We ran PET-MAD-S 1.6 (machine-learned potential) on CdIn5Al2Sb8 in P-4, #81 (pair in the middle configuration) and found that its pair association energy (negative favors association) is 0.170 eV.
When AlZn7S5Te3 in P1 (close pair) is calculated with AM05 (remark: doubtful: it includes the strain energy of another functional's geometry), the pair association energy (negative favors association) is -0.803 eV.
When ZrRu17 in C2/m, #12 (pair in the middle configuration) is calculated with optB88-vdW (remark: doubtful: it includes the strain energy of another functional's geometry), the pair association energy (negative favors association) is -0.153 eV.
When Cr7Co in P4/mmm, #123 (pair in the middle configuration) is calculated with mBEEF (remark: doubtful: it includes the strain energy of another functional's geometry), the pair association energy (negative favors association) is 4.593 eV.
We ran SevenNet-0 (machine-learned potential) on Pd2Au16In9 in Cm, #8 (pair in the far arrangement) and found that its pair association energy (negative favors association) is -0.017 eV.
When Mg2Ag2Ga2Se5I in P1, #1 (near configuration) is calculated with PBEsol (remark: doubtful), the pair association energy (negative favors association) is -0.452 eV.
We ran HSE06 on Sc7TaAg4Zn4 in I4/mmm, #139 (near configuration) (remark: doubtful: it includes the strain energy of another functional's geometry) and found that its pair association energy (negative favors association) is -0.492 eV.
When La6Pd12PtZn4 in Amm2, #38 (pair in the middle configuration) is calculated with PET-OMAD-S (machine-learned potential), the pair association energy (negative favors association) is 0.448 eV.
We ran BEEF-vdW on Sr4CaB3PN5 in Pm, #6 (pair in the middle configuration) (remark: doubtful: it includes the strain energy of another functional's geometry) and found that its pair association energy (negative favors association) is -1.133 eV.
When Pt4In7Fe in Fd-3m, #227 (pair in the far arrangement) is calculated with PET-OMat-S (machine-learned potential), the pair association energy (negative favors association) is 0.413 eV.
When Zr15C10N2O3 in P-1 (far pair) is calculated with BLYP (remark: doubtful: it includes the strain energy of another functional's geometry), the pair association energy (negative favors association) is -0.047 eV.
When Sc7BiTe2Se2 in P1, #1 (pair in the far arrangement) is calculated with optB86b-vdW (remark: doubtful: it includes the strain energy of another functional's geometry), the pair association energy (negative favors association) is -2.088 eV.
When Zn4AuP7 in P1, #1 (pair in the far arrangement) is calculated with PET-OMat-S (machine-learned potential), the pair association energy (negative favors association) is 0.043 eV.
When In3Si3PTe8 in P1, #1 (near configuration) is calculated with vdW-DF-cx (remark: doubtful: it includes the strain energy of another functional's geometry), the pair association energy (negative favors association) is 0.064 eV.
When Co3Ni2ZnSi9 in C2/c (far pair) is calculated with GFN1-xTB (tight binding) (remark: doubtful: it includes the strain energy of another functional's geometry), the pair association energy (negative favors association) is -0.252 eV.
We ran r2SCAN on Rb5RaK4Cu2Sb4 in Cm, #8 (pair in the middle configuration) (remark: doubtful: it includes the strain energy of another functional's geometry) and found that its pair association energy (negative favors association) is 0.031 eV.
When AlZn5SeTe5 in P1, #1 (near configuration) is calculated with r2SCAN (remark: doubtful), the pair association energy (negative favors association) is -1.117 eV.
When Fe7PdB4 in Immm, #71 (near configuration) is calculated with HSEsol (remark: doubtful: it includes the strain energy of another functional's geometry), the pair association energy (negative favors association) is 0.127 eV.
We ran HSE06 on Rh9BiP5 in P2, #3 (pair in the far arrangement) (remark: doubtful: it includes the strain energy of another functional's geometry) and found that its pair association energy (negative favors association) is 0.341 eV.
We ran MACE-MPA-0 (machine-learned potential) on Nb8CuRh7 in Fmmm, #69 (near configuration) and found that its pair association energy (negative favors association) is -0.062 eV.
When Ge3Ga2Si31 in Cm, #8 (near configuration) is calculated with SevenNet-l3i5 (machine-learned potential), the pair association energy (negative favors association) is 0.162 eV.
We ran HISS on Ir4Rh2Co2Al7Ga in Cm (middle pair) (remark: doubtful: it includes the strain energy of another functional's geometry) and found that its pair association energy (negative favors association) is -0.006 eV.
We ran r²SCAN+D3(BJ) on Mg3Ti5BiO15 in P1, #1 (pair in the middle configuration) (remark: doubtful: it includes the strain energy of another functional's geometry) and found that its pair association energy (negative favors association) is -0.323 eV.
When In4Ga2B2As7N in P1 (close pair) is calculated with r²SCAN+D3(BJ) (remark: doubtful: the reference from which the result counts may be unsound), the pair association energy (negative favors association) is -0.074 eV.
We ran PET-OMat-S (machine-learned potential) on Hf2Ti7MnNb2N12 in I4mm, #107 (pair in the middle configuration) and found that its pair association energy (negative favors association) is -0.203 eV.
When Ti13Mo13Si2C24 in R3, #146 (near configuration) is calculated with HSE06 (remark: doubtful: it includes the strain energy of another functional's geometry), the pair association energy (negative favors association) is -3.460 eV.
When Nb6CS7 in Pm (far pair) is calculated with r2SCAN (remark: doubtful), the pair association energy (negative favors association) is -0.117 eV.
When Sb12Se2Te21 in P1, #1 (near configuration) is calculated with rVV10 (remark: doubtful: the cell's symmetry or starting geometry may have kept it from a lower structure), the pair association energy (negative favors association) is -0.400 eV.
We ran PBEsol on ScAg3As2O7N in Cm (far pair) (remark: doubtful: the reference from which the result counts may be unsound) and found that its pair association energy (negative favors association) is -0.716 eV.
When Zn8AgSe9 in Cm, #8 (pair in the middle configuration) is calculated with PET-OMat-S+D3(BJ) (machine-learned potential), the pair association energy (negative favors association) is 0.551 eV.
When InGa5AlSb7 in P1, #1 (pair in the middle configuration) is calculated with LDA (remark: doubtful: it includes the strain energy of another functional's geometry), the pair association energy (negative favors association) is -0.045 eV.
When Ca2Sc2AlZn7 in P21, #4 (pair in the middle configuration) is calculated with r2SCAN (remark: doubtful), the pair association energy (negative favors association) is -0.009 eV.